Simulation summary

Task: estimate the r2SCAN result for gold-197 Mössbauer spectra of intermetallic Mg3Au2Ga4 (space group C2/m, #12).
Answer: Mössbauer quadrupole splitting of gold 3.05 mm/s, Au-site Vzz 28.5 ×10²¹ V/m² and asymmetry parameter η of the Au EFG tensor 0.21

Task: estimate the r2SCAN result for Y3PdO (yttrium palladium oxide) (space group Cmcm, #63).
Answer: electron population outside the atomic regions per formula unit 0.15

Q: What does r2SCAN give for Rb2BiMoO4(PO4) (space group Ibca) (at 300 K)?
A: The lattice thermal conductivity (κl) along [100] is 0.85 W/(m K).

Task: estimate the r2SCAN shifted to the HSE06 gap with spin–orbit coupling result for BaBiSe3 (space group C2/m).
Answer: absorption coefficient at 589 nm from direct transitions 26 per μm

Q: What does r2SCAN give for amorphous Co75B15Sc10 (remark: a learned potential made the glass; the density missed its lab check)?
A: The mean coordination by solid-angle shells is 12.140 and the mean bond length by solid-angle shells is 2.495 Å.

Task: estimate the r2SCAN with HSE06 band edges result for Sb substituting for Sn (Sb_Sn) in ilmenite-type SnZnO3 (space group R-3, #148) (at the defect's most favorable μ limit).
Answer: formation energy at the VBM for charge state 0 0.29 eV

Q: What does r2SCAN give for Li2IrO3 (space group C2/c)?
A: The E_form is -1.56 eV per atom.

Task: estimate the r2SCAN with spin–orbit coupling result for CrVWO6 (chromium vanadium tungsten oxide) (space group P-31c, #163).
Answer: magnetocrystalline anisotropy constant -0.35 MJ/m³ and anisotropy energy E_ani -0.10 meV per magnetic atom

Q: What does r2SCAN give for the H-H pair (H_i–H_i) in rhombohedral perovskite AlLaO3?
A: The metastable (+/2+) defect level above the top of the valence band is 3.82 eV and the metastable (0/+) defect level above the top of the valence band is 1.21 eV.

Q: What does r2SCAN with spin–orbit coupling give for CrPbTeO6 (space group C2, #5)?
A: The orbital magnetic moment of chromium with spins along [0.46 0.19 1] is -0.033 μ_B and the orbital magnetic moment of chromium with spins along [−0.21 1 −0.43] is -0.032 μ_B.

Task: estimate the r2SCAN result for La2Cu4AuGe3 (lanthanum copper gold germanide) (space group P-4m2, #115).
Answer: size of the Au NMR quadrupolar coupling CQ 308 MHz and highest-frequency Au NQR line 154 MHz

Task: estimate the r2SCAN result for intermetallic BaSr3Zn (space group Pm-3m, #221).
Answer: Ba-site Vzz 0.00 ×10²¹ V/m², Sr-site Vzz -6.86 ×10²¹ V/m², asymmetry parameter η of the Sr EFG tensor 0.00, size of the Sr NMR quadrupolar coupling CQ 50.6 MHz, highest-frequency Sr NQR line 8.44 MHz and Zn-site Vzz 0.00 ×10²¹ V/m²

Task: estimate the r2SCAN+rVV10 with HSE06 band edges result for N on Se's site in 1T-SnSe2 (space group P-3m1).
Answer: (−/0) defect level above the top of the valence band 0.78 eV and (−/0) defect level below the bottom of the conduction band 0.53 eV

Task: estimate the r2SCAN+rVV10 result for iridium-193 Mössbauer spectra of Y6IrCl10 (yttrium iridium chloride) (space group P-1, #2).
Answer: Mössbauer quadrupole splitting of iridium 7.55 mm/s, Ir-site Vzz 48.8 ×10²¹ V/m² and asymmetry parameter η of the Ir EFG tensor 0.14

Q: What does r2SCAN+U give for NaV(SO4)2 (space group C2/m) (at 300 K)?
A: The median τph (heat carriers, lowest-κ direction) is 1.4 ps.

Task: estimate the r2SCAN with spin–orbit coupling result for ZrAs2 (zirconium arsenide) (space group Pnma, #62) (remark: The undoped crystal's own electrons and holes change the coefficient by 10 μV/K or more up to 10²⁰ per cm³ at 300 K, up to 10²¹ at 600 K and up to 10²¹ at 900 K, and the second set's often at heavier doping and lower temperature too. Those values, of which some even have their sign reversed, hang on the overlap, and on giving electrons and holes the same relaxation time. r2SCAN can close a real gap. HSE06 gives these bands no gap).
Answer: intrinsic Seebeck coefficient along the b axis at 300 K 11 uV/K

Q: What does r2SCAN give for SrPtZn11 (space group C2/m)?
A: The Pt-site Vzz is -2.02 ×10²¹ V/m² and the asymmetry parameter η of the Pt EFG tensor is 0.92.

Task: estimate the r2SCAN result for CeIrGe (cerium iridium germanide) (space group Pnma, #62).
Answer: size of the Ge NMR quadrupolar coupling CQ 36.9 MHz and highest-frequency Ge NQR line 6.15 MHz

Task: estimate the r2SCAN with spin–orbit coupling result for Ga2S3 (gallium sulfide) (space group R-3m, #166) (remark: The undoped crystal's own electrons and holes change the coefficient by 10 μV/K or more up to 10¹⁹ per cm³ at 600 K and up to 10²⁰ at 900 K, and the second set's often at heavier doping and lower temperature too. Those values, of which some even have their sign reversed, hang on the gap, and on giving electrons and holes the same relaxation time. r2SCAN usually makes a gap too narrow. HSE06 gives these bands a gap of 1.01 eV).
Answer: thermoelectric power of the undoped crystal parallel to the c axis at 300 K 56 uV/K

Task: estimate the r2SCAN result for intermetallic Pd4Pt4Al (space group I4/mmm, #139).
Answer: asymmetry parameter η of the Pd EFG tensor 0.88, Pt-site Vzz -0.72 ×10²¹ V/m² and asymmetry parameter η of the Pt EFG tensor 0.54

Q: What does r2SCAN give for LaIrSb (lanthanum iridium antimonide) (space group Pnma, #62)?
A: The size of the Ir NMR quadrupolar coupling CQ is 199 MHz and the highest-frequency Ir NQR line is 105 MHz.

Task: estimate the r2SCAN+U result for a random alloy of ZnV1.5Rh0.5O4 (space group I41/a).
Answer: mixing enthalpy ΔH_mix -0.8 meV per atom, mixing enthalpy interaction parameter -0.014 eV per shared site and total spin moment per atom 0.00 μB/atom

Task: estimate the r2SCAN with HSE06 band edges result for interstitial Ti (Ti_i) in In2TiO5 (indium titanium oxide) (space group Pnma, #62) (remark: further charges may be stable).
Answer: (3+/4+) defect level below the bottom of the conduction band 0.69 eV

Task: estimate the r2SCAN with HSE06 band edges result for Nb substituting for Si (Nb_Si) in sinoite (Si2ON2).
Answer: E_ZPL (hole capture, initial charge 0) 3.31 eV

Q: What does r2SCAN give for osmium-189 Mössbauer spectra of Na2OsCdH6 (sodium osmium cadmium hydride) (space group P-3m1, #164)?
A: The Os Mössbauer quadrupole coupling constant e²qQ is 14.17 mm/s, the Os-site Vzz is 19.9 ×10²¹ V/m² and the asymmetry parameter η of the Os EFG tensor is 0.00.

Task: estimate the GW (G₀W₀@r2SCAN) result for Cu2GaAlS4 (copper gallium aluminum sulfide) (space group I-4, #82).
Answer: calculated direct gap Eg^dir 2.69 eV, calculated fundamental gap including spin–orbit effects 2.69 eV and calculated smallest same-k valence-to-conduction gap with SOC 2.69 eV

Task: estimate the r2SCAN result for intermetallic Ba3PtSn3 (space group C2/m, #12).
Answer: Pt-site Vzz 19.7 ×10²¹ V/m² and asymmetry parameter η of the Pt EFG tensor 0.55

Task: estimate the r2SCAN result for iridium-193 Mössbauer spectra of intermetallic Mo2Rh9Ir (space group P-1, #2).
Answer: Mössbauer quadrupole splitting of iridium 0.38 mm/s, Ir-site Vzz 2.47 ×10²¹ V/m² and asymmetry parameter η of the Ir EFG tensor 0.19

Q: What does r2SCAN give for intermetallic La8CoIrPd2 (space group P2/m, #10)?
A: The size of the Ir NMR quadrupolar coupling CQ is 442 MHz and the highest-frequency Ir NQR line is 249 MHz.

Task: estimate the r2SCAN+U+rVV10 result for Mo2SbO8 (space group C2/m, #12).
Answer: 4d orbital population per Mo atom (occupied states) 3.4, occupied Mo 4d band centre relative to the VBM -6.10 eV, 5s orbital population per Sb atom (occupied states) 0.6, occupied Sb 5s band centre relative to the VBM -10.69 eV, 5p orbital population per Sb atom (occupied states) 1.0 and occupied Sb 5p band centre relative to the VBM -7.55 eV

Q: What does r2SCAN give for orthorhombic W3Lu2O12?
A: The Lu RMS displacement per axis at 298 K is 0.098 angstrom, the W RMS displacement per axis at 298 K is 0.106 angstrom and the O RMS displacement per axis at 298 K is 0.167 angstrom.

Task: estimate the r2SCAN with spin–orbit coupling result for VFe8 (space group I4/mmm).
Answer: magnetocrystalline anisotropy constant -0.052 MJ/m³ and anisotropy energy E_ani -0.0039 meV per magnetic atom